Simulation summary

Ni-Cu-Al compound Ni4Cu3Al in I4/mmm, (100) surface, 5.4 Å film by DFT (r2SCAN) → computed E_gap 0.00 eV
Sc3BiN in R-3m by hybrid DFT (HSE06) → computed E_gap 0.00 eV
Fe-Pt-Ni compound Fe3PtNi2 in P4/mmm, (110) surface, 7.3 Å film by DFT (r2SCAN) → computed E_gap 0.00 eV
AgBr (silver monobromide), (110)-oriented film, about 14 Å thick, with Cs for the outermost Ag by revTPSS → computed E_gap 0.00 eV
RbGaSbH in P3m1, (11-20) surface, 10.9 Å film by hybrid DFT (HSE06) → computed E_gap 1.99 eV
Cu2Al2Se2TeS in P1 by MS0 → computed E_gap 1.48 eV
perovskite GdTiO3, (100) surface, 8.4 Å film by DFT (r2SCAN) (remark: doubtful: so small a gap may close between the k-points) → computed E_gap 0.09 eV
Ba-Pd-Sn compound BaPd2Sn2 in P4/nmm by HISS+SOC → computed E_gap 0.00 eV
B2 ScIr, (110) surface, 11.3 Å film by rVV10 → computed E_gap 0.00 eV
Zr-Nb-Rh compound Zr6NbRh5 in Immm, (001) surface, 20.6 Å film by HISS → computed E_gap 0.00 eV
Sr-Ca-Zn compound SrCa3Zn2 in P4/mmm, (110) surface, 10.5 Å film by DFT (r2SCAN) → computed E_gap 0.00 eV
WAs2 in C2/m, (010) surface, 9.9 Å film by DFT (r2SCAN) → computed E_gap 0.00 eV
Ga3Al2P4Sb in Imm2, (010) surface, 5.9 Å film by HISS → computed E_gap 0.00 eV
BaSrSI2 in P1 by DFT (LDA) → computed E_gap 2.70 eV
YTiF6 in Fm-3m, (001) surface, 12.4 Å film by hybrid DFT (HSE06) (remark: doubtful) → computed E_gap 1.84 eV
SrCa2Zn5Ga4 in C2 by DFT (LDA) → computed E_gap 0.00 eV
Pt-Au compound Pt3Au2 in R-3m, (0001) surface, 11.6 Å film by DFT (PBEsol) → computed E_gap 0.00 eV
Bi2Sb2S2TeSe3 in Cm by SCAN → computed E_gap 0.55 eV
Mn4Co3Ni in Fmm2 by DFT (r2SCAN) → computed E_gap 0.00 eV
Zr-Ni-Bi compound ZrNiBi in Cmcm, two-dimensional crystal, 2 layers by HSE06+D3(BJ) → computed E_gap 0.00 eV
Fe-Pt-Ni compound Fe2Pt2Ni3 in C2/m by hybrid DFT (HSE06) → computed E_gap 0.00 eV
MoNi2Al in P4/mmm by DFT (PBEsol) → computed E_gap 0.00 eV
GaAlNSb in Cc, (010) surface, 11.2 Å film by DFT (LDA) → computed E_gap 0.53 eV
Ba2NiF6 (barium nickel fluoride) in P-3m1 by hybrid DFT (HSE06) → computed E_gap 6.46 eV